| compound | space group | functional | result |
|---|---|---|---|
| CrOF | Cmcm, #63 | r²SCAN+U+rVV10 | ΔE_f -2.61 eV per atom |
| Cs3LaF6 | C2/m | r²SCAN | electron occupation of the 5p subshell per cesium atom 5.9; mean energy of the filled cesium 5p states measured from the valence band edge -4.83 eV; electron occupation of the 5d subshell per lanthanum atom 1.0; mean energy of the filled lanthanum 5d states measured from the valence band edge -1.26 eV; electron occupation of the 4f subshell per lanthanum atom 0.2; mean energy of the filled lanthanum 4f states measured from the valence band edge -0.55 eV |
| BaTiNb2O8 | C2/m | r²SCAN | calculated minimum direct band gap 3.50 eV |
| CuRhS2 | P21/m | r²SCAN | band gap pressure coefficient -9.9 meV/GPa; calculated dE_g/d ln V 0.99 eV; calculated derivative of the smallest direct gap with respect to ln V 0.95 eV; hydrostatic bulk modulus 101 GPa |
| BiNb3(PO4)6 | R3 | r²SCAN+SOC | energy separation of the spin-split valence bands 0.00 meV; spin splitting of the conduction band 0.00 meV |
| Sc2Hf3Co2 | C2/m, #12 | r²SCAN | mean Bader atomic volume of scandium 13.0 Å³; mean Bader atomic volume of hafnium 20.7 Å³; mean Bader atomic volume of cobalt 23.4 Å³ |
| ThAl3 | P6_3/mmc, #194 | r²SCAN | bare conduction-electron plasma energy E_p 4.54 eV; smallest principal value of unscreened ħω_p 4.21 eV; position of the lowest plasmon resonance 14.47 eV; localised surface plasmon Q factor (−ε_1/ε_2) for 633 nm light 0.21; solar absorptance α_s (opaque) 34 %; fraction of daylight transmitted by a 10-nm-thick film 14 % |
| TiCoNiRh | Pmmm, #47 | r²SCAN | zz component of the Rh electric-field-gradient tensor in its principal axis system -6.31 ×10²¹ V/m²; electric field gradient asymmetry η at the rhodium nucleus 0.27 |